{"compound": "a single Sb adatom on bare TiC(100)", "method": "transition-state theory on RPBE with r2SCAN+rVV10's prefactor", "remark": "the same calculation in r2SCAN+rVV10 missed its lab check on barriers", "rate constant k_hop(25 °C) per path, easiest direction [s⁻¹]": 4.6e+08, "rate constant k_hop(100 °C) per path, easiest direction [s⁻¹]": 2.7e+09, "rate constant k_hop(250 °C) per path, easiest direction [s⁻¹]": 2e+10, "rate constant k_hop(400 °C) per path, easiest direction [s⁻¹]": 6e+10}
{"compound": "a single H adatom on bare monoclinic ZrO2(-111)", "method": "transition-state theory on HSE06//r2SCAN+rVV10 with r2SCAN+rVV10's prefactor", "remark": "the same calculation in r2SCAN+rVV10 missed its lab check on barriers; it may desorb before it hops", "rate constant k_hop(25 °C) per path, easiest direction [s⁻¹]": 3.7e-16, "rate constant k_hop(100 °C) per path, easiest direction [s⁻¹]": 1.9e-10, "rate constant k_hop(250 °C) per path, easiest direction [s⁻¹]": 0.00062, "rate constant k_hop(400 °C) per path, easiest direction [s⁻¹]": 2.5}
{"compound": "a single Cl adatom on monolayer 1T-PtSe2", "method": "transition-state theory on rev-vdW-DF2 with r2SCAN+rVV10's prefactor", "remark": "the same calculation in r2SCAN+rVV10 missed its lab check on barriers", "rate constant k_hop(25 °C) per path, easiest direction [s⁻¹]": 2.6e+09, "rate constant k_hop(100 °C) per path, easiest direction [s⁻¹]": 1e+10, "rate constant k_hop(250 °C) per path, easiest direction [s⁻¹]": 4.8e+10, "rate constant k_hop(400 °C) per path, easiest direction [s⁻¹]": 1.1e+11}
{"compound": "a single Cr adatom on Pd(100)", "method": "transition-state theory on RPBE with PBEsol's prefactor", "remark": "the same calculation in r2SCAN+rVV10 missed its lab check on barriers; the slab's magnetism may be an artefact", "rate constant k_hop(25 °C) per path, easiest direction [s⁻¹]": 4.0, "rate constant k_hop(100 °C) per path, easiest direction [s⁻¹]": 1000, "rate constant k_hop(250 °C) per path, easiest direction [s⁻¹]": 600000, "rate constant k_hop(400 °C) per path, easiest direction [s⁻¹]": 2e+07}